{"compound": "Ge3Si7", "space_group": "R3m", "method": "GFN1-xTB (tight binding)", "computed bandgap [eV]": 0.24, "expt.": "Si0.70Ge0.30 (alloy, amorphous): optical gap = 1.5 eV (film, hydrogenated amorphous alloy)"}
{"compound": "wurtzite HgTe", "space_group": "P63mc", "method": "B3LYP", "remark": "doubtful: the k-mesh, or the interpolation on it, may be too coarse", "computed bandgap [eV]": 0.49, "expt.": "HgTe (zincblende, F-43m): band gap = 0.0 eV (298 K, zero-gap, direct)"}
{"compound": "Sc2InGaN4", "space_group": "Pmmm, No. 47", "method": "GW (G0W0@PBE)", "computed bandgap [eV]": 0.78}
{"compound": "Ge3Si5", "space_group": "Cmm2", "method": "HSE06", "computed bandgap [eV]": 0.98}